alpha-aluminum oxide, complex of an Al vacancy defect and a Ge substitutional on Al, charge -1, spin 1/2, about C1 symmetry, nucleus: Al with 6 O at 1.84 to 1.99 Å, 1.99 Å from the atom with the most spin by HSE (remark: the isotropic part lacks core polarization) => isotropic ²⁷Al HFCC -12.3 MHz, axial hyperfine coupling constant b of ²⁷Al with A∥ = a + 2b 0.98 MHz